DFT results

Task: estimate the RPA@r2SCAN result for Ni2Zn3Zr (No. 191).
Answer: ΔEf -0.34 eV/atom

Q: What does MACE-MPA-0 (machine-learned potential) give for K2O5Sn2 (No. 12)?
A: The ΔEf is -1.68 eV/atom.

Task: estimate the r2SCAN+rVV10 result for RuCo4Al5 (P4/mmm).
Answer: ΔEf -0.56 eV/atom

Q: What does OFR2 give for In5MgZr4 (No. 123) (remark: doubtful: it includes the strain energy of another functional's geometry)?
A: The ΔEf is -0.33 eV/atom.

Task: estimate the LAK result for AsLiNa5Sb (No. 160) (remark: doubtful: it includes the strain energy of another functional's geometry).
Answer: ΔEf -0.45 eV/atom

Q: What does DFT (PBEsol) give for MgHg2ZnTe4 (R3m) (R3m order with 10% unlike pairs)?
A: The ΔEf is -0.36 eV/atom.

Task: estimate the DFT (r2SCAN) result for Ag3Ti2 (No. 63).
Answer: ΔEf 0.02 eV/atom

Q: What does SevenNet-l3i5 (machine-learned potential) give for Co2Ga4NiY (No. 166)?
A: The ΔEf is -0.42 eV/atom.

Q: What does hybrid DFT (HSE06) give for GaLiS2 (No. 122)?
A: The ΔEf is -1.15 eV/atom.

Task: estimate the MACE-MPA-0 (machine-learned potential) result for Hf3Cr2C4N (R3m).
Answer: ΔEf -0.66 eV/atom

Q: What does SCAN+rVV10 give for CoCu2S3 (No. 59) (remark: doubtful: it includes the strain energy of another functional's geometry)?
A: The ΔEf is -0.26 eV/atom.

Task: estimate the DFT (PBEsol) result for AgGaTi (No. 194).
Answer: ΔEf -0.22 eV/atom